Simulation summary

compound & symmetry & case & theory & remark & result \\
\hline
NbCoB$_2$ & Pnma, #62 & (010) surface plane, 6.3 Å film & r²SCAN & - & average nearest-neighbor distance 1.965 Å; film thickness measured between the outermost atomic centers 4.760 Å; minimum distance between any two atoms 1.776 Å \\
WReS$_4$ & Cm, #8 & - & r2SCAN+D3(BJ) & - & DOS near E$_F$ (about ±0.2 eV) 0.454 states/eV per atom \\
Mg3Pb4S7 & R-3m & neutral Mg vacancy (site 2 of 2), 42-atom cell & HSE & - & calculated largest energy gap near the Fermi level 0.595 eV; calculated E$_{gap}$ (HOMO-LUMO) 0.000 eV \\
BaNiGe & Pnma, #62 & substitutional antimony impurity at the germanium site, 1 in 8 & optB88-vdW & doubtful: it includes the strain energy of another functional's geometry & substitutional energy -0.45 eV \\
Co11Pd3 & P3m1 & Zn substituting for Co (site 9 of 11), 9.09% Zn & GGA-PBEsol & - & DOS near E$_F$ (about ±0.4 eV) 0.899 states/eV per atom; spin polarization near the Fermi level -52.82 %; net spin magnetic moment per cell 17.11 μB; maximum atom-resolved spin moment 1.790 μB \\
HfTiGe & P4/nmm & neutral Ge-on-Ti antisite, 24-atom cell, from the pure elements & r²SCAN & - & E$_f$ 0.52 eV \\
ScAg$_8$Zn$_2$ & - & (110) thin film, about 8 Å thick (on the ordered crystal's own axes), with Cu for the outermost Ag & r²SCAN & - & DOS near E$_F$ (about ±0.2 eV) 0.427 states/eV per atom \\
Mg$_6$Si$_2$N & Fm$\bar{3}$m, #225 & - & r²SCAN & - & cell volume per atom 16.8 A^3/atom \\